DFT results

compound & space group & theory & Im ε_inter at ħω = 3 eV & Im ε_inter at ħω = 5 eV \\
\hline
Mg6BaGe2 & P4/mmm, tetragonal & r2SCAN & 10 & 2.6 \\
PdW3Ta4 & Pmmm, orthorhombic & r2SCAN & 16 & 16 \\